{"formula": "Nb₃ZnMgIn", "sg": "I4/mmm, No. 139", "xc": "r2SCAN", "E_form [eV/atom]": -0.05}
{"formula": "Mg₂Cd₃Te₅", "sg": "R3m, No. 160", "xc": "PBEsol+D3", "remark": "doubtful: it includes the strain energy of another functional's geometry", "E_form [eV/atom]": -0.48}